{"compound": "Ni2 O4 Zn1", "space_group": "I41/a", "method": "r2SCAN meta-GGA", "noncollinear stabilization energy relative to the most stable collinear configuration [meV per magnetic atom]": 0.0, "non-collinear energy gain ΔE at fixed cell and atomic positions [meV per magnetic atom]": 0.0, "noncoplanar stabilization energy relative to the most stable coplanar or collinear spin configuration [meV per magnetic atom]": 0.0, "stabilisation energy of the lowest-energy order found (collinear or non-collinear) with respect to the candidate's own magnetic order [meV per magnetic atom]": 0.0, "net moment per magnetic atom from an unconstrained noncollinear calculation [μB]": 1.00, "net magnetization after relaxing the spin orientations [T]": 0.34}
{"compound": "Mn2FeNbO6", "space_group": "R3", "method": "r²SCAN+U", "noncollinear stabilization energy relative to the most stable collinear configuration [meV per magnetic atom]": 0.5, "non-collinear energy gain ΔE at fixed cell and atomic positions [meV per magnetic atom]": 0.0, "noncoplanar stabilization energy relative to the most stable coplanar or collinear spin configuration [meV per magnetic atom]": 0.0, "stabilisation energy of the lowest-energy order found (collinear or non-collinear) with respect to the candidate's own magnetic order [meV per magnetic atom]": 0.5, "angle between the nearest non-collinear spins [deg]": 95, "net moment per magnetic atom from an unconstrained noncollinear calculation [μB]": 0.00}
{"compound": "Ir1 Mn3", "space_group": "P63/mmc", "method": "r2SCAN meta-GGA", "noncollinear stabilization energy relative to the most stable collinear configuration [meV per magnetic atom]": 49.1, "non-collinear energy gain ΔE at fixed cell and atomic positions [meV per magnetic atom]": 49.8, "noncoplanar stabilization energy relative to the most stable coplanar or collinear spin configuration [meV per magnetic atom]": 0.0, "stabilisation energy of the lowest-energy order found (collinear or non-collinear) with respect to the candidate's own magnetic order [meV per magnetic atom]": 56.7, "angle between the nearest non-collinear spins [deg]": 120, "net moment per magnetic atom from an unconstrained noncollinear calculation [μB]": 0.00}